Simulation summary

initially bare bixbyite Y2O3(111), after adsorbing 9.3 HCl per nm², 1.94 nm² cell
functional: r2SCAN+rVV10
remark: a rebuilt layer, which a real surface needn't reach; from a provisional projection
mean Cl-Y ICOHP (added Cl bonded to 2 Y): -2.83 eV
mean Cl-Y bond order ICOBI (added Cl bonded to 2 Y): 0.42